Computed values

WMo2S4Te2 in Cm, two-dimensional crystal, 1-layer by rVV10 (remark: doubtful) → hole effective mass m_h* harmonically averaged over directions 0.726 m_e
SnSiS2Te2 in P21 by MS0 (remark: doubtful) → hole effective mass m_h* harmonically averaged over directions 1.815 m_e
RbLiPdF6 in P312 by r2SCAN meta-GGA (remark: doubtful) → hole effective mass m_h* harmonically averaged over directions 6.796 m_e
Sb2SSe2 in R3m by r2SCAN+D3(BJ) → hole effective mass m_h* harmonically averaged over directions 0.658 m_e
β-InSe in P63/mmc, two-dimensional crystal, 1-layer by DFT-LDA → hole effective mass m_h* harmonically averaged over directions 3.617 m_e
KHI2 in I4/mcm by r2SCAN meta-GGA → hole effective mass m_h* harmonically averaged over directions 0.789 m_e
Sb6S4Te5 in Cm by mBEEF (remark: doubtful: the result may have an error that comes from the set-up or the analysis) → hole effective mass m_h* harmonically averaged over directions 0.250 m_e
Pb3SnO6 in R-3 by DFT-LDA → hole effective mass m_h* harmonically averaged over directions 1.200 m_e